Calculated properties

Crystal & Case & Functional & Remark & ⁷¹Ga C_Q [MHz] \\
\hline
a-InGaZnO$_4$ cooled at a rate of 3 × 10¹² K/s & Ga atom (bonded to 4 O at 1.79 to 1.88 Å), undefected host, quenched structure no. 8 & LAK on r²SCAN geometries & such values missed their lab check; a learned potential made the glass; the sign means little, as η is near 1 & 23.6 \\